Computed values

formula	space group	system	theory	remark	result
gallium(III) arsenide	-	complex formed by a beryllium-on-gallium substitution and a gallium-on-arsenic antisite (BeGa–GaAs), net charge -1 e	r2SCAN meta-GGA	such values missed their lab check, which had only other elements; one k-point can split like atoms by about 0.3 eV	Ga 2p E_B(defective) − E_B(pristine) in the initial-state picture for an atom 1.6 Å from the defect centre -1.02 eV; average change in gallium 2p binding energy from its perfect-crystal value for 3 atoms 3.1 Å from the defect center (initial-state approximation) -0.84 eV; average change in gallium 2p binding energy from its perfect-crystal value for 2 atoms 4.1 Å from the defect center (initial-state approximation) -0.19 eV; average change in gallium 2p binding energy from its perfect-crystal value for 3 atoms 4.9 Å from the defect center (initial-state approximation) -0.10 eV
indiffusion of atomic nitrogen at the cobalt/silicon-terminated CoSi(100) surface	-	starting at the energetically preferred surface site and ending at the preferred site in the first 2.15 Å below the surface, 1.3 N atoms/nm²	rev-vdW-DF2 + harmonic transition-state theory	not checked against measurements	log₁₀(k/s⁻¹) at 200 °C -9.8; log₁₀(k/s⁻¹) at 300 °C -5.9; log₁₀(k/s⁻¹) at 400 °C -3.1
surface-chlorinated monoclinic HfO2(-111) (Cl coverage: 9.2 atoms/nm²)	-	ligand transfer Cl* + Ga(CH3)3 → CH3* + GaCl(CH3)2, which hands CH3 to a top Hf atom (originally bonded to 4 O and 3 Cl), lateral cell area of 1.31 nm²	ωB97M-V//r2SCAN+rVV10	not checked against measurements; includes the strain of a crowded layer	ΔE_ads before reaction (negative if bound) -0.54 eV
amorphous In-Zn oxide (In:Zn = 1:1)	-	O atom (bonded to 3 In; 1.71 Å from the defect) at interstitial H (charge +1; as a hydroxyl; nearest metals Zn at 2.5 Å, Zn at 2.5 Å, In at 2.7 Å, In at 3.0 Å and In at 3.0 Å)	LAK on r2SCAN geometries	such values missed their lab check; a learned potential made the glass	¹⁷O NMR quadrupolar coupling parameter C_Q 3.48 MHz
β-Si3N4(0001) (θ_F = 6.0 nm⁻², θ_NH = 6.0 nm⁻²)	-	reaction Si* + F* + HBr(g) → SiBr* + HF(g) at a top Si atom (originally bonded to 3 N and 1 F), lateral cell area of 1.50 nm²	rev-vdW-DF2//r2SCAN+rVV10	not checked against measurements	ΔE of ligand uptake 0.66 eV
In at the Σ7 (321)/[-111] symmetric tilt GB in bcc Mo	-	one segregated atom for every 0.93 nm² of boundary	DFT (PBEsol)	only its sign in r2SCAN was checked against measurements	Δ(2γ_int) per solute atom in the Rice-Wang model, solute in the as-cleaved position (negative = embrittling) -1.08 eV
anatase titania	#141	complex formed by a nitrogen-on-oxygen substitution and a nitrogen-on-oxygen substitution (NO–NO), charge +2, Ci but nearly C2h symmetry	RPBE at r2SCAN's lattice	-	length of the defect's N-N bond 1.240 Å
clean (100) surface of Si0.5Ge0.5 with a p(2×2) arrangement of buckled dimers	-	recoil ejection of Ge from the surface, 0 K, 1.22 nm² cell, one trajectory: Ge kicked outward along the normal with 9.73 eV, 3 Ge-Ge and 1 Ge-Si bonds to the surface, 1.50 Å below the topmost atom	r2SCAN molecular dynamics	-	potential energy gain after 92.29 fs 5.52 eV; potential energy gain after 112.6 fs 6.43 eV; potential energy gain after 136.05 fs 7.36 eV; potential energy gain after 167.85 fs 7.87 eV; potential energy gain after 199.64 fs 7.62 eV
wurtzite AlN	P63mc	O on N's site next to S on N's site, charge +1, spin 1/2, about C1 symmetry, nucleus: O with 4 Al at 1.87 to 2.04 Å, part of the defect, 1.97 Å from the atom with the most spin	HSE06 hybrid DFT	this charge is never the stable one	¹⁷O A-tensor eigenvalue of smallest magnitude -173 MHz; ¹⁷O principal hyperfine coupling constant (middle by magnitude) -174 MHz; ¹⁷O A-tensor eigenvalue of largest magnitude -206 MHz; core contribution to the ¹⁷O Fermi contact term 5.50 MHz
monoclinic zirconium oxide	#14	complex formed by an aluminum-on-zirconium substitution and a nitrogen-on-oxygen substitution (AlZr–NO), charge +1, spin 1/2, on the O site with 3 Zr at a mean 2.09 Å, about C1 symmetry, nucleus: Zr with 6 O at 2.03 to 2.30 Å and 1 N at 2.24 Å, 2.24 Å from the atom with the most spin	r2SCAN on HSE06 geometries	this charge is never the stable one	e²qQ/h (⁹¹Zr) -49.4 MHz; integrated spin magnetization in the atom's Voronoi volume -0.013 electrons
a Si vacancy near the interface of HfO2/SiO2 on Si(110)	-	2.8 Å into the Si from interface 1, the upper (110) face of Si against SiO2, at a site bonded to 4 Si	r2SCAN meta-GGA	one site in one model; one charge is only metastable; includes a wider rearrangement of the stack; not converged with the cell's size; the same calculation in HSE06 missed its lab check	Fermi energy relative to the Si VBM at which charge states +2 and +1 are equally stable -0.12 eV; Fermi energy relative to the Si VBM at which charge states +2 and 0 are equally stable -0.31 eV
ZrSiO4	I41/amd	P on Si's site, net spin 1 μB at charge -2 and 0 μB at charge -3, in a metastable form at charge -2	HSE06 + one-dimensional multiphonon theory	it has rearranged away from the named sites; one charge is never the lowest (negative U); the repulsion is overstated; such values missed their lab check badly, and real capture can be far faster	electron capture cross section by direct multiphonon emission at 300 K for the defect in charge state -2 4.6e-22 cm²; electron capture cross section by direct multiphonon emission at 150 K for the defect in charge state -2 3.6e-24 cm²; electron capture cross section by direct multiphonon emission at 450 K for the defect in charge state -2 4.3e-21 cm²; electron capture coefficient C_n at 300 K by direct multiphonon capture, initial charge state -2 2.6e-15 cm³/s; apparent activation energy for thermally activated electron capture, from σ_n(T) near 300 K, capture at charge -2 0.16 eV
gallium(III) nitride	-	palladium-on-gallium substitution (PdGa), neutral defect with 3 unpaired electrons, directionally averaged	r2SCAN + T-matrix and Boltzmann transport	this method missed its lab check; leaves out scattering by the defect's spin or reorientation	lattice contribution to the thermal conductivity at 300 K with 1 × 10¹⁷ defects per cm³ 240 W/(m K); κ_lat(300 K) at a defect concentration of 1×10¹⁸ cm⁻³ 236 W/(m K); phonon contribution to the thermal conductivity at 300 K with 1 × 10¹⁹ defects per cm³ 206 W/(m K); κ_latt(300 K) at a defect concentration of 1×10²⁰ cm⁻³ 123 W/(m K); lattice part of the thermal conductivity at 300 K with 1 × 10²¹ defects per cm³ 49.1 W/(m K)
LiNbO3-type lithium metatantalate	-	iron-on-tantalum substitution (FeTa)	HSE06 hybrid DFT	less sure for a partly filled d or f shell; the carriers may be the host's own; a charge may not be stable; the host's gap is unsure; this method missed its lab check	(+4/+3) charge transition level above the VBM 0.66 eV; (+4/+3) charge transition level below the CBM 4.77 eV; (+3/0) charge transition level above the VBM 1.26 eV; (+3/0) charge transition level below the CBM 4.16 eV
otherwise H-covered Si(001)-2×1	-	reaction Ga(CH3)2* + H* → GaCH3* + CH4(g) (elimination from an adsorbed fragment; the group's CH3 leaves with the other site's H, and its Ga atom bonds to that site) at neighbouring atoms of two dimers in one row (Si-Ga(CH3)2 and Si-H), 2.36 nm² cell	transition-state theory on RPBE//r2SCAN+rVV10	not checked against measurements	decadic logarithm of the unimolecular rate constant in s⁻¹ for barrier crossing at 400 °C -2.2; decadic logarithm of the unimolecular rate constant in s⁻¹ for barrier crossing at 600 °C 1.1; decadic logarithm of the unimolecular rate constant in s⁻¹ for barrier crossing at 800 °C 3.2; decadic logarithm of the unimolecular rate constant in s⁻¹ for barrier crossing at 1000 °C 4.6
aqueous cleavage of the Si-O bond of Si(CH3)2-O in the ring Si(CH3)2O(SiH2O)3 (a cluster model of a low-k organosilicate) by HF with H3O⁺	-	3 additional explicit water molecules, 1 M preassociated etchant, direct pathway without adduct formation	ωB97M-V/SMD//B3LYP-D4	this method missed its lab check	gas-phase ΔE_el part of the activation Gibbs energy at 25 °C 17.6 kJ/mol; implicit solvation contribution to the free energy barrier at 25 °C 5.4 kJ/mol; zero-point energy contribution to the Gibbs free energy of activation at 25 °C 7.4 kJ/mol; thermal enthalpy term ΔH‡_therm of the Gibbs energy of activation at 25 °C 0.3 kJ/mol; entropic barrier −TΔS‡ at 25 °C 56.9 kJ/mol